{"formula": "Ca2AgCd", "sg": "P4/mmm", "case": "on the lattice of Ca2AgIn", "xc": "HSE06 hybrid DFT", "computed band gap [eV]": 0.00}
{"formula": "Cs2ZrBr5I", "sg": "I4mm", "case": "(100) plane strained biaxially by +0.8%", "xc": "DFT (PBEsol)", "energy relative to the unstrained cell [meV/atom]": 0.306, "mean in-plane stress, positive in tension [GPa]": 0.164}
{"formula": "CsRb2At3", "sg": "P-3m1", "xc": "DFT-LDA", "computed smallest direct gap [eV]": 2.974}
{"formula": "intermetallic V2Pt3Zn", "sg": "P4/mmm", "case": "+1.5% strain along the [001] axis, no transverse cell relaxation", "xc": "DFT (PBEsol)", "remark": "without LO-TO splitting", "top optical phonon [cm⁻¹]": 302}